First-principles data

a reconstructed α-cristobalite SiO2(101) with NH2, after adsorbing 2.5 HF per nm² (1.63 nm² cell) was studied in r2SCAN+rVV10 (remark: from a provisional projection; the surface is metastable, as it has a lower form), where its mean ICOHP per H–N bond, added H with 1 N neighbours equals -8.98 eV and its mean BO(H–N) by ICOBI, added H bonded to 1 N equals 0.89.

GaN(0001), with NH2 on three in four of the top Ga atoms and NH3 on the rest, after adsorbing 1.0 HCl per nm² (1.05 nm² cell) was studied in r2SCAN+rVV10 (remark: a rebuilt layer, which a real surface needn't reach; from a provisional projection; the polar slab has an unscreened field), where its mean ICOHP per H–N bond, added H with 1 N neighbours equals -9.41 eV and its mean BO(H–N) by ICOBI, added H bonded to 1 N equals 0.84.